Computed values

Q: What does hybrid DFT (HSE06) give for magnesium iodate (Mg(IO₃)₂) (space group P2₁)?
A: The high-frequency relative permittivity is 3.12, the minimum optical phonon frequency at q = 0 is 52 1/cm and the maximum phonon frequency ω_max at Γ (with NAC) is 886 1/cm.

Task: estimate the DFT (r2SCAN) result for CaAl₂H₂ (space group P3̄m1).
Answer: V/N 15.3 Å^3/atom